DFT results

Task: estimate the SevenNet-0 (machine-learned potential) result for Ti2Nb2NiCu3 (Pmm2).
Answer: polycrystalline shear modulus in the Voigt-Reuss-Hill approximation 31.87 GPa, Young's modulus E in the Hill approximation 90.12 GPa, frequency of the highest optical mode at Γ in the computed cell 253.5 1/cm, Voigt-Reuss-Hill Poisson ratio ν_VRH 0.414, longitudinal sound speed in the polycrystalline material 5.343 km s⁻¹ and vt (polycrystal) 2.049 km s⁻¹

Q: What does PBEsol give for LaSnSbO6 (P312)?
A: The polycrystalline shear modulus in the Voigt-Reuss-Hill approximation is 55.27 GPa, the Young's modulus E in the Hill approximation is 146.1 GPa, the elastic stiffness coefficient c11 is 248.6 GPa, the elastic stiffness coefficient c12 is 126.7 GPa and the elastic stiffness coefficient c13 is 93.86 GPa.

Q: What does PET-OMat-S (machine-learned potential) give for PdRh3Ni4As2P2 (I4mm)?
A: The polycrystalline shear modulus in the Voigt-Reuss-Hill approximation is 58.25 GPa, the Young's modulus E in the Hill approximation is 158.9 GPa, the frequency of the highest optical mode at Γ in the computed cell is 424.5 1/cm, the enthalpy of mixing ΔH_mix from the P4mm end members Rh2Ni2AsP and Pd2Ni2AsP is -1.294 meV atom⁻¹, the Voigt-Reuss-Hill Poisson ratio ν_VRH is 0.364 and the longitudinal sound speed in the polycrystalline material is 5.431 km s⁻¹.

Q: What does PBEsol give for GaAl2P2Sb (Cm)?
A: The polycrystalline shear modulus in the Voigt-Reuss-Hill approximation is 40.32 GPa, the Young's modulus E in the Hill approximation is 102.0 GPa, the Voigt-Reuss-Hill Poisson ratio ν_VRH is 0.266, the Vickers hardness HV from an empirical formula is 6.088 GPa and the longitudinal sound speed in the polycrystalline material is 5.828 km s⁻¹.

Q: What does PET-OMat-S (machine-learned potential) give for Co4V2Si3Ge (Amm2)?
A: The polycrystalline shear modulus in the Voigt-Reuss-Hill approximation is 47.82 GPa, the Young's modulus E in the Hill approximation is 131.9 GPa, the frequency of the highest optical mode at Γ in the computed cell is 534.6 1/cm, the enthalpy of mixing ΔH_mix from the I4/mmm end members Co2VSi2 and Co2VGe2 is 2.838 meV atom⁻¹, the Voigt-Reuss-Hill Poisson ratio ν_VRH is 0.379 and the longitudinal sound speed in the polycrystalline material is 6.183 km s⁻¹.

Task: estimate the PET-OMat-S (machine-learned potential) result for Cr2Rh3 (I4/mmm).
Answer: polycrystalline shear modulus in the Voigt-Reuss-Hill approximation 122.7 GPa, Young's modulus E in the Hill approximation 301.3 GPa, elastic stiffness coefficient c11 388.1 GPa, elastic stiffness coefficient c12 9.78 GPa, elastic stiffness coefficient c13 138.5 GPa and elastic stiffness coefficient c33 321.4 GPa

Task: estimate the MACE-MPA-0 (machine-learned potential) result for Cd4ZnHgS4Se2 (Cm).
Answer: polycrystalline shear modulus in the Voigt-Reuss-Hill approximation 15.73 GPa, Young's modulus E in the Hill approximation 42.57 GPa, frequency of the highest optical mode at Γ in the computed cell 266.8 1/cm, enthalpy of mixing ΔH_mix from the Cmc21 end members Cd2HgS2Se and Cd2ZnS2Se 3.816 meV atom⁻¹, Voigt-Reuss-Hill Poisson ratio ν_VRH 0.353 and longitudinal sound speed in the polycrystalline material 3.641 km s⁻¹

Task: estimate the SevenNet-0 (machine-learned potential) result for Ti3C2N (Immm).
Answer: polycrystalline shear modulus in the Voigt-Reuss-Hill approximation 154.5 GPa, Young's modulus E in the Hill approximation 391.0 GPa, Voigt-Reuss-Hill Poisson ratio ν_VRH 0.265, longitudinal sound speed in the polycrystalline material 9.786 km s⁻¹, vt (polycrystal) 5.532 km s⁻¹ and θD^el 851.5 K

Task: estimate the r2SCAN result for Mo3W (Fm-3m).
Answer: polycrystalline shear modulus in the Voigt-Reuss-Hill approximation 135.6 GPa, Young's modulus E in the Hill approximation 350.8 GPa, mixing energy relative to Mo and W in the Im-3m structure -3.724 meV atom⁻¹, Voigt-Reuss-Hill Poisson ratio ν_VRH 0.294, longitudinal sound speed in the polycrystalline material 6.104 km s⁻¹ and vt (polycrystal) 3.298 km s⁻¹

Task: estimate the PET-MAD-S 1.6 (machine-learned potential) result for Hf3Ti2TaN6 (C2/m).
Answer: polycrystalline shear modulus in the Voigt-Reuss-Hill approximation 126.4 GPa, Young's modulus E in the Hill approximation 322.3 GPa, Voigt-Reuss-Hill Poisson ratio ν_VRH 0.275, longitudinal sound speed in the polycrystalline material 5.947 km s⁻¹, vt (polycrystal) 3.313 km s⁻¹ and θD^el 497.3 K

Q: What does MACE-MPA-0 (machine-learned potential) give for Ti8Ta (I4/mmm) (remark: doubtful: it relaxed to a cell whose proportions differ from the given one's by over 8%)?
A: The polycrystalline shear modulus in the Voigt-Reuss-Hill approximation is 32.44 GPa, the Young's modulus E in the Hill approximation is 88.84 GPa, the elastic stiffness coefficient c11 is 158.6 GPa, the elastic stiffness coefficient c12 is 85.41 GPa, the elastic stiffness coefficient c13 is 99.83 GPa and the elastic stiffness coefficient c33 is 132.3 GPa.

Q: What does PET-OMat-S (machine-learned potential) give for SrLa4 (I4/mmm)?
A: The polycrystalline shear modulus in the Voigt-Reuss-Hill approximation is 10.08 GPa, the Young's modulus E in the Hill approximation is 25.72 GPa, the elastic stiffness coefficient c11 is 36.85 GPa, the elastic stiffness coefficient c12 is 5.69 GPa, the elastic stiffness coefficient c13 is 14.20 GPa and the elastic stiffness coefficient c33 is 29.75 GPa.

Task: estimate the GAM result for ZnInGaSnN4 (Pm).
Answer: polycrystalline shear modulus in the Voigt-Reuss-Hill approximation 67.95 GPa, Young's modulus E in the Hill approximation 170.9 GPa, frequency of the highest optical mode at Γ in the computed cell 614.9 1/cm, enthalpy of mixing ΔH_mix from the Pmm2 end members ZnGa2SnN4 and ZnIn2SnN4 7.007 meV atom⁻¹, Voigt-Reuss-Hill Poisson ratio ν_VRH 0.258 and longitudinal sound speed in the polycrystalline material 5.831 km s⁻¹

Task: estimate the MACE-MPA-0 (machine-learned potential) result for Y3PtPd2In3 (P-62m).
Answer: polycrystalline shear modulus in the Voigt-Reuss-Hill approximation 35.71 GPa, Young's modulus E in the Hill approximation 94.48 GPa, elastic stiffness coefficient c11 137.9 GPa, elastic stiffness coefficient c12 63.91 GPa, elastic stiffness coefficient c13 75.88 GPa and elastic stiffness coefficient c33 99.23 GPa

Task: estimate the PET-MAD-S 1.6 (machine-learned potential) result for Li3Ag2Cu (Amm2).
Answer: polycrystalline shear modulus in the Voigt-Reuss-Hill approximation 22.11 GPa, Young's modulus E in the Hill approximation 57.35 GPa, frequency of the highest optical mode at Γ in the computed cell 383.1 1/cm, Voigt-Reuss-Hill Poisson ratio ν_VRH 0.297, longitudinal sound speed in the polycrystalline material 3.720 km s⁻¹ and vt (polycrystal) 1.998 km s⁻¹

Task: estimate the HSE06 result for MgZn7SeTe7 (Pmm2).
Answer: polycrystalline shear modulus in the Voigt-Reuss-Hill approximation 23.03 GPa, Young's modulus E in the Hill approximation 59.47 GPa, enthalpy of mixing ΔH_mix from the Pmm2 end members Mg8SeTe7 and Zn8SeTe7 -7.878 meV atom⁻¹, Voigt-Reuss-Hill Poisson ratio ν_VRH 0.291, longitudinal sound speed in the polycrystalline material 3.861 km s⁻¹ and vt (polycrystal) 2.095 km s⁻¹

Task: estimate the PET-OMAD-S (machine-learned potential) result for Cd3SSeTe (P6_3mc).
Answer: polycrystalline shear modulus in the Voigt-Reuss-Hill approximation 12.62 GPa, Young's modulus E in the Hill approximation 34.83 GPa, elastic stiffness coefficient c11 68.99 GPa, elastic stiffness coefficient c12 44.56 GPa, elastic stiffness coefficient c13 30.69 GPa and elastic stiffness coefficient c33 87.54 GPa

Q: What does LC-ωPBE give for GaAl3Sb2As2 (Amm2)?
A: The polycrystalline shear modulus in the Voigt-Reuss-Hill approximation is 44.88 GPa, the Young's modulus E in the Hill approximation is 113.0 GPa, the frequency of the highest optical mode at Γ in the computed cell is 388.0 1/cm, the Voigt-Reuss-Hill Poisson ratio ν_VRH is 0.259, the Vickers hardness HV from an empirical formula is 6.777 GPa and the longitudinal sound speed in the polycrystalline material is 5.514 km s⁻¹.

Task: estimate the PET-OMat-S (machine-learned potential) result for Ti6CoGa2 (P-62m).
Answer: polycrystalline shear modulus in the Voigt-Reuss-Hill approximation 59.78 GPa, Young's modulus E in the Hill approximation 153.6 GPa, elastic stiffness coefficient c11 200.0 GPa, elastic stiffness coefficient c12 77.65 GPa, elastic stiffness coefficient c13 86.03 GPa and elastic stiffness coefficient c33 173.0 GPa

Task: estimate the PET-OMAD-S (machine-learned potential) result for Mg3Zn2CdS3Se3 (Cm).
Answer: polycrystalline shear modulus in the Voigt-Reuss-Hill approximation 18.74 GPa, Young's modulus E in the Hill approximation 50.53 GPa, frequency of the highest optical mode at Γ in the computed cell 351.6 1/cm, enthalpy of mixing ΔH_mix from the Cm end members MgZnSSe and MgCdSSe 5.212 meV atom⁻¹, Voigt-Reuss-Hill Poisson ratio ν_VRH 0.348 and longitudinal sound speed in the polycrystalline material 4.579 km s⁻¹

Task: estimate the MACE-MPA-0 (machine-learned potential) result for W4Ru6NiPt (P1).
Answer: polycrystalline shear modulus in the Voigt-Reuss-Hill approximation 92.46 GPa, Young's modulus E in the Hill approximation 247.8 GPa, frequency of the highest optical mode at Γ in the computed cell 164.3 1/cm, enthalpy of mixing ΔH_mix from the Cm end members W2Ru3Ni and W2Ru3Pt -2.963 meV atom⁻¹, Voigt-Reuss-Hill Poisson ratio ν_VRH 0.340 and longitudinal sound speed in the polycrystalline material 5.028 km s⁻¹

Task: estimate the PBEsol result for Sr2TaNO3 (Cmcm).
Answer: polycrystalline shear modulus in the Voigt-Reuss-Hill approximation 74.95 GPa, Young's modulus E in the Hill approximation 190.3 GPa and Voigt-Reuss-Hill Poisson ratio ν_VRH 0.270

Q: What does PET-OMAD-S (machine-learned potential) give for SrZn3 (Pmmn)?
A: The polycrystalline shear modulus in the Voigt-Reuss-Hill approximation is 23.86 GPa, the Young's modulus E in the Hill approximation is 59.58 GPa, the Voigt-Reuss-Hill Poisson ratio ν_VRH is 0.248, the longitudinal sound speed in the polycrystalline material is 3.599 km s⁻¹, the vt (polycrystal) is 2.083 km s⁻¹ and the θD^el is 247.8 K.

Task: estimate the PET-MAD-S 1.6 (machine-learned potential) result for MgPb2S3 (P-3m1).
Answer: polycrystalline shear modulus in the Voigt-Reuss-Hill approximation 31.04 GPa, Young's modulus E in the Hill approximation 79.69 GPa, elastic stiffness coefficient c11 92.38 GPa, elastic stiffness coefficient c12 39.77 GPa, elastic stiffness coefficient c13 46.12 GPa and elastic stiffness coefficient c33 106.0 GPa

Task: estimate the SevenNet-l3i5 (machine-learned potential) result for NbV4Mn5 (P4/mmm).
Answer: polycrystalline shear modulus in the Voigt-Reuss-Hill approximation 47.57 GPa, Young's modulus E in the Hill approximation 133.8 GPa, elastic stiffness coefficient c11 312.4 GPa, elastic stiffness coefficient c12 201.5 GPa, elastic stiffness coefficient c13 208.4 GPa and elastic stiffness coefficient c33 294.5 GPa

Q: What does PET-OMat-S (machine-learned potential) give for ScPdCu3Ni (R3m)?
A: The polycrystalline shear modulus in the Voigt-Reuss-Hill approximation is 56.91 GPa, the Young's modulus E in the Hill approximation is 150.5 GPa, the frequency of the highest optical mode at Γ in the computed cell is 343.4 1/cm, the enthalpy of mixing ΔH_mix from the F-43m end members ScPdNi4 and ScPdCu4 is -18.45 meV atom⁻¹, the Voigt-Reuss-Hill Poisson ratio ν_VRH is 0.323 and the longitudinal sound speed in the polycrystalline material is 5.146 km s⁻¹.

Q: What does MACE-MPA-0 (machine-learned potential) give for AgAu5O4 (C2/m)?
A: The polycrystalline shear modulus in the Voigt-Reuss-Hill approximation is 14.96 GPa, the Young's modulus E in the Hill approximation is 41.11 GPa, the frequency of the highest optical mode at Γ in the computed cell is 474.5 1/cm, the enthalpy of mixing ΔH_mix from the R-3m end members Ag3O2 and Au3O2 is -9.167 meV atom⁻¹, the Voigt-Reuss-Hill Poisson ratio ν_VRH is 0.374 and the longitudinal sound speed in the polycrystalline material is 2.595 km s⁻¹.

Task: estimate the PET-OMat-S (machine-learned potential) result for Ta5VFeIr (Pmm2).
Answer: polycrystalline shear modulus in the Voigt-Reuss-Hill approximation 91.56 GPa, Young's modulus E in the Hill approximation 240.9 GPa, frequency of the highest optical mode at Γ in the computed cell 298.4 1/cm, enthalpy of mixing ΔH_mix from the Pm-3 end members V6FeIr and Ta6FeIr 28.35 meV atom⁻¹, Voigt-Reuss-Hill Poisson ratio ν_VRH 0.316 and longitudinal sound speed in the polycrystalline material 4.711 km s⁻¹

Task: estimate the MACE-MPA-0 (machine-learned potential) result for Pd2Ni (I4/mmm).
Answer: polycrystalline shear modulus in the Voigt-Reuss-Hill approximation 65.15 GPa, Young's modulus E in the Hill approximation 173.1 GPa, elastic stiffness coefficient c11 259.3 GPa, elastic stiffness coefficient c12 89.93 GPa, elastic stiffness coefficient c13 149.5 GPa and elastic stiffness coefficient c33 222.2 GPa

Task: estimate the MACE-MPA-0 (machine-learned potential) result for Ir2CuAl4 (R-3m).
Answer: polycrystalline shear modulus in the Voigt-Reuss-Hill approximation 55.63 GPa, Young's modulus E in the Hill approximation 149.9 GPa, elastic stiffness coefficient c11 273.2 GPa, elastic stiffness coefficient c12 129.4 GPa, elastic stiffness coefficient c13 105.1 GPa and elastic stiffness coefficient c33 250.9 GPa

Task: estimate the PET-OMAD-S (machine-learned potential) result for In3AlSbAs3 (Amm2).
Answer: polycrystalline shear modulus in the Voigt-Reuss-Hill approximation 25.24 GPa, Young's modulus E in the Hill approximation 65.31 GPa, frequency of the highest optical mode at Γ in the computed cell 326.4 1/cm, enthalpy of mixing ΔH_mix from the Amm2 end members In3AlSb4 and In3AlAs4 7.168 meV atom⁻¹, Voigt-Reuss-Hill Poisson ratio ν_VRH 0.294 and Vickers hardness HV from an empirical formula 3.811 GPa

Task: estimate the PBEsol result for ordered In0.5Al0.5Sb (P3m1).
Answer: polycrystalline shear modulus in the Voigt-Reuss-Hill approximation 24.11 GPa, Young's modulus E in the Hill approximation 61.93 GPa, elastic stiffness coefficient c11 82.99 GPa, elastic stiffness coefficient c12 33.49 GPa, elastic stiffness coefficient c13 24.99 GPa and elastic stiffness coefficient c33 97.91 GPa